crystal  symmetry  case  theory  result
Hg2CdTe3  No. 9  sulfur at an interstitial site (S_i)  the study of a defect (r2SCAN+rVV10, against HSE06's band edges)  mid-gap defect formation energy in the most favourable chemical-potential limit 1.59 eV; formation energy of the interstitial with the Fermi level at midgap, referenced to the pure element 1.05 eV
AgCuInGaTe4  No. 82  nitrogen at an interstitial site (N_i)  the study of a defect (r2SCAN+rVV10, against HSE06's band edges)  mid-gap defect formation energy in the most favourable chemical-potential limit 3.57 eV; formation energy of the interstitial with the Fermi level at midgap, referenced to the pure element 2.54 eV
α-germanium nitride  -  cobalt substitutional on germanium (Co_Ge)  the study of a defect (r2SCAN, against HSE06's band edges)  mid-gap defect formation energy in the most favourable chemical-potential limit 2.63 eV
LuBi3O6  R-3  Li on Bi's site  the study of a defect (r2SCAN, against HSE06's band edges)  mid-gap defect formation energy in the most favourable chemical-potential limit -0.35 eV